Calculated properties

[r2SCAN+D3(BJ)] monoclinic TaCdI4 in C2/m (remark: doubtful: the cells may be in different spin or electronic states, so their differences needn't come from the stated change): mean bond length between the Ta site and its 6 nearest neighbours = 2.814 Å
[GGA-PBEsol] Mg3LaSc2 in P4/mmm: volume per atom = 24.9 A^3/atom
[r2SCAN meta-GGA] trigonal PtGe4 in P3_121: density = 8.954 g/cm³, mean nearest-neighbour (NN) spacing = 2.568 Å, a = 6.312 Å, cell parameter along the c axis = 7.829 Å, mean bond length between the Pt site and its 8 nearest neighbours = 2.618 Å
[rVV10] triclinic C7H10Se5 in P1: volume per atom = 13.0 A^3/atom
[BEEF-vdW] tetragonal CoCuAl2 in P4/mmm, in the unit cell of RuCuAl2: density of states within about 0.2 eV of the Fermi energy = 0.344 states/eV per atom, average Fermi velocity = 6.455 10⁵ m/s, spin polarisation in the vicinity of the Fermi level = -9.60 %, largest local spin magnetic moment μ_spin = 0.749 μ_B
[r2SCAN+SOC] orthorhombic Ag9Cu in Pmmm: E_form = 0.04 eV atom⁻¹
[PET-OMat-S (machine-learned potential)] tetragonal K2Ga3 in I4/mmm: E_form = -0.14 eV atom⁻¹
[MACE-MPA-0 (machine-learned potential)] orthorhombic Pd3Co5 in Pmm2: volume per atom = 12.8 A^3/atom
[PBEsol+SOC] CrRu2ZnN in P4/mmm: computed band gap Eg = 0.00 eV
[r2SCAN meta-GGA] tetragonal Zr8In4Cd3Ga in I4/mmm: volume per atom = 21.3 A^3/atom
[PET-OMat-S (machine-learned potential)] tetragonal Sc3IrZn2 in I4/mmm, I4/mmm-ordered, unlike-pair fraction 67%: E_form = -0.63 eV atom⁻¹
[GGA-PBEsol] monoclinic Ag2YGaGeO6 in C2: E_form = -1.71 eV atom⁻¹